{"compound": "SiH3N(CH3)2/Si-terminated NiSi2(111) with an Ni precoverage of 15.6 nm⁻²", "system": "1.15 nm² cell", "method": "optB88-vdW//rev-vdW-DF2", "remark": "the same calculation in rev-vdW-DF2 missed its lab check on clean surfaces", "adsorption energy (negative if bound) [eV]": -2.20}
{"compound": "a-SiO2 (4.1 OH/nm²)", "system": "reaction O-H* + MgCp2 → O-Mg(C5H5)* + CpH (first ligand exchange), 1.45 nm² cell", "method": "transition-state theory on HSE06-D3(BJ)//r2SCAN+rVV10 with a ωB97M-V cluster correction", "remark": "r2SCAN+rVV10 missed its lab check on barriers; a higher saddle may lie on the way; one patch of a glass that a learned potential made; the reference surface relaxed to a lower form", "log10 of the rate constant of crossing the barrier in s⁻¹ (from the adsorbed state, 100 °C)": 11.3, "log10 of the rate constant of crossing the barrier in s⁻¹ (from the adsorbed state, 200 °C)": 11.8, "log10 of the rate constant of crossing the barrier in s⁻¹ (from the adsorbed state, 300 °C)": 12.1}
{"compound": "reaction Ru(cymene)(tmm)* → Ru(cyclo[C(CH(CH3)2)CHCHC(CH2)CHCH])(tmm)* + H* on Ru(0001) precovered with 5.0 O per nm²", "system": "1.59 nm² cell, cymene: p-cymene, tmm: trimethylenemethane", "method": "optB88-vdW//rev-vdW-DF2", "remark": "the same calculation in rev-vdW-DF2 missed its lab check on clean surfaces' barriers; any barrier to entering the layer is left out", "energy of the transition state relative to the gas-phase reactant [eV]": -0.92}
{"compound": "wurtzite ZnO", "space_group": "P63mc", "system": "complex formed by nitrogen at the oxygen position and nitrogen at the oxygen position, charge -1, Cs symmetry, local vibrational mode: the highest of 3, shared by the defect's N and N", "method": "r²SCAN", "remark": "may lie within the host's longitudinal optical band", "share of the mode's kinetic energy (on the defect's N with the shorter distance to its nearest Zn)": 0.53, "share of the mode's kinetic energy (on the defect's N with the longer distance to its nearest Zn)": 0.26, "share of the mode's kinetic energy (on a Zn 1.92 Å from the defect's N)": 0.03, "share of the mode's kinetic energy (on a Zn 1.93 Å from the defect's N)": 0.02, "angle of the motion from the c axis (for the defect's N with the shorter distance to its nearest Zn) [degrees]": 88}
{"compound": "Pb/F co-substituted rutile TiO2 (1 Ti-site Pb and 2 O-site F per 16 f.u.)", "system": "lowest arrangement found, stress-free, space group C2, the ideal rutile cell's axes a ≤ b", "method": "PBEsol", "remark": "the same calculation in r2SCAN+rVV10 missed its lab check; the rutile cell can't hold a distortion that may lower it; the cell is polar, so this may be a frozen ferroelectric's response; undoped rutile TiO2 comes out much too soft", "soft-mode frequency along a [cm-1]": 55, "soft-mode frequency along b [cm-1]": 55, "soft-mode frequency along c [cm-1]": 38}
{"compound": "the reaction Si2H6* → SiH3SiH2* + H* on Mo(321) precovered with 5.4 Si per nm²", "system": "1.11 nm² cell", "method": "harmonic transition-state theory on rev-vdW-DF2", "remark": "this method missed its lab check on clean surfaces' barriers; a bond is so stretched that an adsorbate may be little more than its pieces", "log10 of the backward rate constant in s⁻¹ (300 °C, per site at unit coverages)": 5.3}
{"compound": "fluorine-passivated α-Al2O3(0001) with 15.3 fluorine atoms per nm²", "system": "ligand transfer F* + SiFCl3 → Cl* + SiF2Cl2, which hands Cl to a top Al atom (originally bonded to 3 O and 3 F), 1.37 nm² cell", "method": "r2SCAN+rVV10", "remark": "not checked against measurements; a surface atom is also pulled from its site", "reaction energy (from the separated reactants to the adsorbed products, before desorption) [eV]": 1.85}
{"compound": "gaseous Mo(CO)4(SMe2)", "system": "name: tetracarbonyl(dimethyl sulfide)molybdenum", "method": "G0W0@ωB97X-D3(BJ)//ωB97X-D3(BJ)", "remark": "not checked against measurements", "binding energy of occupied level 13 (counted from the highest, with levels of like energy grouped) [eV]": 15.3, "binding energy of occupied level 14 (counted from the highest, with levels of like energy grouped) [eV]": 15.3, "binding energy of occupied level 15 (counted from the highest, with levels of like energy grouped) [eV]": 15.7, "binding energy of occupied level 16 (counted from the highest, with levels of like energy grouped) [eV]": 16.2, "binding energy of occupied level 17 (counted from the highest, with levels of like energy grouped) [eV]": 16.3, "binding energy of occupied level 18 (counted from the highest, with levels of like energy grouped) [eV]": 17.7}
{"compound": "the gas-phase dissociative ionization e⁻ + NbCl4(NHtBu) → NbCl3(NHtBu)⁺ + Cl + 2 e⁻", "method": "B2GP-PLYP-D3(BJ)//ωB97X-D3(BJ)", "remark": "not checked against measurements", "thermochemical threshold energy at 0 K [eV]": 9.91}
{"compound": "amorphous Al2O3 on amorphous In3GaZn2O8", "system": "Ga atom (bonded to 4 O at 1.85 to 1.93 Å; 2.4 Å from the defect's centre; 1.2 Å into the amorphous In3GaZn2O8 from the interface) at an O vacancy (charge 0; 0.6 Å into the amorphous In3GaZn2O8 from the interface) in a stack", "method": "HSE06 ΔSCF", "remark": "atoms' shifts narrowly missed their lab check; one small model of the interface", "core-level Ga 2p binding-energy shift (relative to the same atom without the defect) [eV]": 0.05}
{"compound": "freestanding Hf0.5Zr0.5O2 membrane with (101) faces and 6 cation layers, derived from the tetragonal P42/nmc polymorph", "system": "indexed on a 3.6 × 3.6 × 5.2 Å cell, Hf and Zr in alternate planes, 1×2 cell, bare, doped with 2 Y for Hf and 1 O vacancy per 90 Å² cell, dopants in the middle layers", "method": "r2SCAN+rVV10", "remark": "not checked against measurements", "mean change on doping in the bond vectors of cation layer 1 (counted from the face with the higher vacuum level before doping) [Å]": 0.11, "mean change on doping in the bond vectors of cation layer 2 (counted from the face with the higher vacuum level before doping) [Å]": 0.10, "mean change on doping in the bond vectors of cation layer 3 (counted from the face with the higher vacuum level before doping) [Å]": 0.16, "mean change on doping in the bond vectors of cation layer 4 (counted from the face with the higher vacuum level before doping) [Å]": 0.33, "mean change on doping in the bond vectors of cation layer 5 (counted from the face with the higher vacuum level before doping) [Å]": 0.25, "mean change on doping in the bond vectors of cation layer 6 (counted from the face with the higher vacuum level before doping) [Å]": 0.19}
{"compound": "amorphous InGaO_x (In/Ga = 1/1)", "system": "O atom (bonded to 3 Ga; 2.91 Å from the defect) at interstitial H (charge -1; as a hydroxyl; nearest metals Ga at 2.3 Å, Ga at 2.6 Å, In at 2.6 Å, Ga at 2.7 Å and In at 2.7 Å)", "method": "r²SCAN", "remark": "such values missed their lab check; a learned potential made the glass; metals trap two of the electrons, and in HSE06 such forms are almost never as stable as charge +1; includes a lasting rearrangement of the glass", "quadrupole coupling C_Q of ¹⁷O [MHz]": 5.53, "field-gradient asymmetry η": 0.23}
{"compound": "HfZrO4", "space_group": "Pc", "system": "W on Hf's site next to interstitial H, polar orthorhombic phase, Hf and Zr in alternate (001) planes, charge 0, spin 1/2, about C1 symmetry, nucleus: O with 1 W at 2.12 Å, 2 Zr at 2.16 to 2.30 Å and 1 Hf at 2.26 Å, 2.12 Å from the atom with the most spin", "method": "r2SCAN on HSE06 geometries", "remark": "the sign means little, as η is near 1", "quadrupole coupling eQVzz/h of ¹⁷O [MHz]": -1.80}
{"compound": "clean (10-10) surface of GaN", "system": "As atom (bonded to 3 H, and to Ga of the surface) of intact adsorbed AsH3, coverage 1.01 per nm²", "method": "r2SCAN on r2SCAN+rVV10 geometries", "Bader charge of As (ground state) [e]": 0.71, "Bader charge of As (with the core hole, counting its charge) [e]": 0.48, "adsorbate's gain of Bader electrons with the core hole (which overstates the charge transfer)": 0.32}
{"compound": "4H-SiC", "system": "zinc at the silicon position, on the hexagonal site of Si, net spin 3 μB at charge +1 and 2 μB at charge 0", "method": "HISS", "remark": "the spin is unsure; such values missed their lab check", "relaxation energy (charge +1, from the geometry of charge 0) [eV]": 0.40, "Huang Rhys factor (charge +1, from the geometry of charge 0)": 8.2, "effective phonon energy (charge +1, along the +1/0 configuration coordinate) [meV]": 42, "relaxation energy (charge 0, from the geometry of charge +1) [eV]": 0.42, "Huang Rhys factor (charge 0, from the geometry of charge +1)": 8.0, "effective phonon energy (charge 0, along the +1/0 configuration coordinate) [meV]": 46}
{"compound": "the reaction SiF3N(CH3)2* → N(CH3)2* + SiF3* on Si-terminated ZrSi2(021) (axes c < a < b)", "method": "optB88-vdW//rev-vdW-DF2", "remark": "the same calculation in rev-vdW-DF2 missed its lab check; DFT didn't follow the whole path", "activation barrier from the adsorbed reactant [eV]": 0.57, "energy of the transition state relative to the gas-phase reactant [eV]": -0.04}
{"compound": "amorphous Ga-Zn oxide (Ga:Zn = 1:1)", "system": "Zn atom (bonded to 4 O; 2.91 Å from the defect) at interstitial H (charge -1; as H on metal; nearest metals Ga at 1.6 Å, Zn at 2.2 Å, Ga at 2.5 Å, Zn at 2.9 Å and Zn at 3.0 Å)", "method": "r²SCAN", "remark": "such values missed their lab check; a learned potential made the glass; usually not the lowest form at this charge", "quadrupole coupling C_Q of ⁶⁷Zn [MHz]": 24.1, "field-gradient asymmetry η": 0.75}
{"compound": "CH3CCH on Al/Ni-terminated NiAl(110) with 5.3 preadsorbed Al(CH3) per nm²", "system": "0.94 nm² cell", "method": "optB88-vdW//rev-vdW-DF2", "remark": "the same calculation in rev-vdW-DF2 missed its lab check on clean surfaces", "adsorption energy (negative if bound) [eV]": -1.76, "change in adsorption energy from the clean surface (positive if weaker) [eV]": 0.17}
{"compound": "polar orthorhombic (Pca21) ZrO2", "system": "(011) film at 0% biaxial strain, uniform polarization reversal through the tetragonal structure", "method": "r2SCAN+rVV10", "remark": "this method missed its lab check; real films switch at far lower fields", "intrinsic coercive field from the path's steepest slope (forward) [MV/cm]": 10.7, "intrinsic coercive field from the path's steepest slope (backward) [MV/cm]": 10.8}
{"compound": "the reaction cyclo[CH2CH2CH2CH2CH]* → cyclo[CH2CH2CH2CHCH]* + H* on Hf/N-terminated HfN(100)", "method": "harmonic transition-state theory on rev-vdW-DF2", "remark": "this method missed its lab check on barriers", "log10 of the forward rate constant in s⁻¹ (200 °C)": 3.7, "log10 of the forward rate constant in s⁻¹ (300 °C)": 5.4, "log10 of the forward rate constant in s⁻¹ (400 °C)": 6.5, "log10 of the backward rate constant in s⁻¹ (300 °C, per site at unit coverages)": 5.9}
{"compound": "reaction Cu(hfac)(cod)(g) + 1/2 HCOOH(g) → Cu(s) + Hhfac(g) + cod(g) + 1/2 CO2(g)", "system": "Hhfac: hexafluoroacetylacetone (enol), cod: 1,5-cyclooctadiene, hfac: hexafluoroacetylacetonate", "method": "ωB97M-V with measured sublimation enthalpies", "remark": "this method missed its lab check", "reaction enthalpy at 298 K [eV]": 0.01}
{"compound": "dissociation of surface-bound cyclo[CH(SiCl2)CHCHCHCH] into cyclo[CH(SiCl)CHCHCHCH]* and Cl* on Mo5Si3(110) terminated by Si", "method": "harmonic transition-state theory on optB88-vdW//rev-vdW-DF2", "remark": "the same calculation in rev-vdW-DF2 missed its lab check on barriers; the barrier may be too low, as DFT didn't follow the whole path", "log10 of the forward rate constant in s⁻¹ (200 °C)": 8.1, "log10 of the forward rate constant in s⁻¹ (300 °C)": 8.9, "log10 of the forward rate constant in s⁻¹ (400 °C)": 9.5, "log10 of the backward rate constant in s⁻¹ (300 °C, per site at unit coverages)": 5.8}
{"compound": "2H-WSe2", "system": "complex formed by a vacant selenium site and phosphorus at the selenium position, 2H polytype, at the measured lattice, charge -1, C1 symmetry, local vibrational mode: the 2nd highest of 3", "method": "r²SCAN", "harmonic wavenumber [cm-1]": 352}
{"compound": "AlH(CH3)2 adsorbed on (110)-oriented, Al/Rh-terminated RhAl after prior adsorption of 11.9 F atoms per nm²", "system": "1.01 nm² cell", "method": "rev-vdW-DF2", "remark": "the surface itself rearranges; an adsorbed state may be short-lived; it may split as it lands; the layer has a lower arrangement that the search missed; may include a further rebuilding of the surface", "shortest bond from adsorbate Al to surface Rh [Å]": 2.81, "shortest bond from adsorbate Al to surface Al [Å]": 2.94, "shortest bond from adsorbate C to surface Rh [Å]": 2.27, "shortest bond from adsorbate H to surface Rh [Å]": 1.63, "longest Al-C bond length within the adsorbate [Å]": 2.19, "Al-H bond length within the adsorbate [Å]": 1.98}